Computed values

compound; space group; case; theory; volume [Å³/atom]
Cd2 Cs1 Na2 O4 Rb1; C2; (001) in-plane biaxial strain of -1.2%; PET-OMat-S (machine-learned potential); 19.2